Task: estimate the r²SCAN with HSE06 band edges result for oxygen-site selenium (Se<sub>O</sub>) in rhombohedral IGZO (R3m) (Wyckoff 3a site with 1 Ga + 3 Zn neighbours, mean distance 1.98 Å, chemical potentials set to the elemental phases) (remark: a lower state may be missing; not checked against measurements).
Answer: formation energy (E<sub>F</sub> = E<sub>g</sub>/2) 3.59 eV and thermodynamically stable charge state at E<sub>F</sub> = E<sub>VBM</sub> + E<sub>g</sub>/2 0.00 e